[HSEsol] Al3Sb2As (Cmcm, No. 63), +2.4% [001] uniaxial strain: electronic density of states near the Fermi level (within about 0.4 eV) = 0.279 states/eV per atom
[r2SCAN meta-GGA] Y2CoNi4Si3 (P-4m2, No. 115), uniaxial ε_[100] = +2%, ε⊥ = 0: avg. NN distance rNN = 2.460 Å, minimum first-shell distance around Y = 3.038 Å, longest center-to-vertex distance in the Y coordination polyhedron = 3.124 Å
[r2SCAN+D3(BJ)] HfTi4S10 (P-3m1, No. 164), +3% (0001) biaxial strain: cell volume per atom = 20.6 A^3/atom
[SevenNet-l3i5 (machine-learned potential)] Nb3WCo2Ge3 (Amm2, No. 38): K0 = 198 GPa
[DFT (PBEsol)] Na3CaYS4 (P-43m, No. 215), cell parameters taken from Na3CaYSe4: avg. NN distance rNN = 2.791 Å, mean distance between the sulfur site and the 5 closest atoms = 2.816 Å
[r2SCAN+rVV10] Hf6InBi (Pm-3, No. 200), cell parameters taken from Ti6InBi: electronic density of states near the Fermi level (within about 0.2 eV) = 0.963 states/eV per atom
[MVS] Ni3Pt4Cu (P4/mmm, No. 123): net magnetization = 0.53 μB/atom
[r2SCAN+SOC] WCo4Al5 (P4/mmm) (remark: doubtful: the cells may be in different spin or electronic states, so their differences needn't come from the stated change): electronic density of states near the Fermi level (within about 0.2 eV) = 0.332 states/eV per atom